DFT results

We ran r2SCAN+U on trigonal Cl6 Hg1 Pu1 Rb1 (space group P-31c) and found that its site moments (Pu) is 4.72 μB.
When Fe2CoAl (space group Immm) is calculated with r2SCAN, the elastic constant (C11) is 211 GPa, the elastic constant (C12) is 120 GPa, the elastic constant (C13) is 133 GPa, the elastic constant (C22) is 321 GPa, the elastic constant (C23) is 38.7 GPa and the elastic constant (C33) is 303 GPa.
When monoclinic As6 Ba3 Th2 Zr1 (space group C2/m) is calculated with r2SCAN + spin-orbit coupling, the valence split off energy is 0.28 eV, the valence spin splitting is 0.00 meV, the valence spin splitting coefficient α is 0.00 eV Å, the conduction spin splitting is 0.00 meV and the conduction spin splitting coefficient α is 0.00 eV Å.
We ran r2SCAN+rVV10 on monoclinic Ac1 Ca2 Li1 Se4 (space group P2/m) and found that its mean Bader charge (Li) is 0.92 e, its mean Bader charge (Ca) is 1.50 e, its mean Bader charge (Ac) is 1.98 e and its mean Bader charge (Se) is -1.48 e.